- film of V3Sn(110) on SrTiO3(110): r2SCAN+rVV10 closest atomic contact across the interface 1.84 Å, interface dipole (ID) -0.08 eV
- film of PtTe2(0001) on rhombohedral MoS2(0001): r2SCAN+rVV10 closest atomic contact across the interface 3.47 Å, interface dipole (ID) -0.16 eV
- film of ZrGe2(021) on ZnSiO3(010): r2SCAN+rVV10 closest atomic contact across the interface 2.17 Å, interface dipole (ID) 0.27 eV
- film of Cu(111) on Sr3GaN3(0001): r2SCAN+rVV10 closest atomic contact across the interface 2.10 Å, interface dipole (ID) 2.49 eV
- film of MgPd(110) on Ba2MgWO6(110): r2SCAN+rVV10 closest atomic contact across the interface 1.99 Å, interface dipole (ID) 0.89 eV
- film of PdTe(10-10) on CrN(100): r2SCAN+rVV10 closest atomic contact across the interface 2.74 Å, interface dipole (ID) 1.01 eV
- Im-3m W(110) on Cmcm SnSe(010): r2SCAN+rVV10 closest atomic contact across the interface 2.51 Å, interface dipole (ID) 0.65 eV
- P-3m1 Co2AlSi2(11-20) on P63/mmc MoS2(0001): r2SCAN+rVV10 closest atomic contact across the interface 2.17 Å, interface dipole (ID) 0.18 eV
- film of Lu(10-11) on GaTe(20-1): r2SCAN+rVV10 closest atomic contact across the interface 2.84 Å, interface dipole (ID) -1.00 eV
- Fm-3m Pt(111) on Pnma Sn2S3(001): r2SCAN+rVV10 closest atomic contact across the interface 2.23 Å, interface dipole (ID) 1.00 eV
- film of PtSi(011) on BaO2(110): r2SCAN+rVV10 closest atomic contact across the interface 1.60 Å, interface dipole (ID) 3.29 eV
- film of Pd(110) on Tl2BeF4(001): r2SCAN+rVV10 closest atomic contact across the interface 2.29 Å, interface dipole (ID) 0.08 eV
- film of Cu(100) on GeAsSe(001): r2SCAN+rVV10 closest atomic contact across the interface 2.41 Å, interface dipole (ID) -0.06 eV
- Pmmn RuB2(001) on Pbca PdSe2(001): r2SCAN+rVV10 closest atomic contact across the interface 2.40 Å, interface dipole (ID) -1.26 eV
- film of InGaN2(010) [wurtzite (10-10)] on trigonal SiO2(10-10): r2SCAN+rVV10 closest atomic contact across the interface 1.76 Å
- film of ScGe2(010) on CaH2(011): r2SCAN+rVV10 closest atomic contact across the interface 1.96 Å, interface dipole (ID) 0.79 eV